Computed values

compound  symmetry  system  method  remark  result  measured
Rb₂AgP  Cmcm  -  r²SCAN  without LO-TO splitting  highest Γ-point phonon frequency 287 cm-1  -
RbSrSb  P6₃/mmc  -  MACE-MPA-0 (machine-learned potential)  -  softest optical mode frequency at q = 0 (negative if unstable) 51.42 cm-1  -
LaSO  Cmce  under biaxial strain of -3.6% in the (010) plane  r²SCAN  -  energy relative to the unstrained structure 28.80 meV/atom; mean in-plane normal stress in the tension-positive convention -6.700 GPa  -
Y₃ScO₆  R-3  +3% strain applied along the [0001] axis  r²SCAN  -  mean atomic volume 14.3 Å3/atom  -
MgLaPd2  R-3m  -  GGA-PBEsol  -  reflectance at 589 nm 48.60 %; n(589 nm) 2.188; extinction coefficient κ (λ = 589 nm) 2.620; n(193 nm) 1.041; extinction coefficient κ (λ = 193 nm) 1.821  -
KTlI₂  R-3m  at 8 gigapascals  GLLB-SC  -  effective mass of electrons 0.74 m0  -
MnRhP  P-62m  -  HSE12s  -  net spin moment 1.51 μB per atom  saturation moment per atom = 1 μB (Fe2P type)
BaPb₂Ag₃O₆  C2/m  -  DFT-LDA  -  theoretical E_g 0.00 eV  -
C5H5NTe3  P-1  -  rVV10  -  unit-cell parameter a 4.515 Å; b-axis lattice constant 7.243 Å; c-axis lattice parameter 13.60 Å; ρ 3.624 g cm⁻³; average nearest-neighbor distance ⟨d_NN⟩ 1.408 Å; d_min(N–first shell) 1.360 Å  -
V₃GeN₂  P6₃/mmc  same cell size and shape as Ti₃GeN₂  GGA-PBEsol  -  net spin moment 0.07 μB per atom  -
CuC₂N₃ (copper(I) dicyanamide)  Pnma  -  GGA-PBEsol  doubtful  hole effective mass (harmonic mean over directions) 1.116 m0  -
Nb3VAu2  P-1  -  GGA-PBEsol  -  formation energy -0.11 eV per atom  -